When P_Si at the a-Ti0.50(Si,Ge)0.50/Si0.5Ge0.5 contact (sample 1, plane 3, site 1, neighbours: 2 Ge, 2 Si) is calculated with r²SCAN (VASP, unrelaxed), the energy change on segregation from the bulk is -0.39 eV and the shift in the Schottky barrier for electrons is -0.573 eV.
When Sb for Si in the film (site 4, with 5 Ti, 1 Ge and 1 Si as neighbours) at a contact of amorphous Ti0.50(Si,Ge)0.50 on Si0.5Ge0.5, sample 3 is calculated with HSE06 + spin-orbit coupling, the energy change on segregation from the bulk is -0.84 eV and the shift in the Schottky barrier for electrons is 0.094 eV.
When B for Si in plane 1 (site 1, with 4 Si as neighbours) at a contact of amorphous Y0.33Si0.67 on Si, sample 4 is calculated with r2SCAN, the excess volume introduced by the dopant is -14.4 Å3, the E_res after dopant removal is 0.00020 eV and the magnitude of the residual volume change after removing the dopant is 0.14 Å3.
We ran LDA (CP2K, on a learned potential's structure) on the Cl-doped Rh Σ3(111) GB (open and compact sites both substituted, 3-fold cell) and found that its RA is 1.297 fΩ m².
We ran kinetic Monte Carlo on r²SCAN (VASP) on chemisorbed O on 1 ML Mo/W(110) after dosing 13.7 L of O2 at 350 K and found that its θO is 0.30 ML.
We ran r²SCAN (VASP, relaxed) on B for Si in plane 1 (site 1, with 1 Ti and 4 Si as neighbours) at a contact of amorphous Ti0.50Si0.50 on Si, sample 23 and found that its energy change on segregation from the bulk is -0.62 eV, its shift in the Schottky barrier for electrons is 0.133 eV and its excess volume introduced by the dopant is -8.07 Å3.
We ran BEEF-vdW (VASP) on O/Co(0001) after exposure to 3 L of O2 at 350 K and found that its differential O adsorption energy at the final coverage is -2.04 eV and its adsorption energy averaged over all adsorbed O atoms is -2.32 eV.
When a-Ti0.50Si0.50/Si contact sample #8 with Si-site P in the film (site #13, neighbors 6 × Ti, 1 × Si) is calculated with HSE06 + spin-orbit coupling, the energy change on segregation from the bulk is -1.48 eV and the shift in the Schottky barrier for electrons is -0.01 eV.
We ran HSE06 (VASP, on a learned potential's structure, mesh: 2) on the Si(110)/SiO2 interface (model C) with an atom of antimony migrating along Si³⁺–O–Si⁴⁺ (bridge 5, bridging angle 132°) and found that its hop reaction energy (EFS − EIS) is -0.06 eV.
We ran BEEF-vdW (VASP, free layers: 2, k points: 12, layers: 4) on O/Rh(1 ML)/Os(0001) and found that its O adsorption energy at 1/4 ML coverage is -1.72 eV and its incremental adsorption energy of O from 1/4 to 1/2 ML coverage is -1.19 eV.
We ran HSE06 (VASP, on relaxed structures, cutoff ev: 600, mesh: 4) on Si hopping along O-Si⁴⁺-O at a Si(110)/SiO2 interface, model B (around 9: Si-O-Si 130° and 122°) and found that its energy of formation relative to the atom in the silicon crystal is 3.94 eV.
We ran the mean of r²SCAN and BEEF-vdW on oxygen on a monolayer of Pt on Ir(111), after 30 L of O2 at 200 K and found that its differential O adsorption energy at the final coverage is -0.64 eV and its adsorption energy averaged over all adsorbed O atoms is -0.57 eV.
We ran the mean of r²SCAN and BEEF-vdW on oxygen on a monolayer of Tc on W on Tc(0001) at +7.5% strain and found that its O adsorption energy at 1/4 ML coverage is -3.97 eV, its incremental adsorption energy of O from 1/4 to 1/2 ML coverage is -3.74 eV, its differential O adsorption energy from 1/2 to 1 ML is -2.67 eV, its work-function change Δφ at 1/4 monolayer is 0.18 eV, its frequency of the oxygen vibration normal to the surface at 1/4 ML coverage is 446 1/cm and its energy change ΔE for reversing the order of the top two layers beneath an oxygen adlayer is -0.097 eV/atom.
We ran the mean of r²SCAN and BEEF-vdW on oxygen on a monolayer of Pd on Au(111), after 300 L of O2 at 600 K and found that its differential O adsorption energy at the final coverage is -1.25 eV and its adsorption energy averaged over all adsorbed O atoms is -1.28 eV.
We ran r2SCAN on B_Si at the a-Ti0.62(Si,Ge)0.38/Si0.5Ge0.5 contact (sample 1, plane 4, site 2, neighbours: 2 Ge, 2 Si) and found that its excess volume introduced by the dopant is -11.2 Å3, its E_res after dopant removal is -6e-05 eV and its magnitude of the residual volume change after removing the dopant is 0.11 Å3.
We ran r2SCAN on a Σ11(113) grain boundary in Cu with O in hole 2 and found that its excess volume is 0.597 angstrom and its RA is 1.455 fΩ m².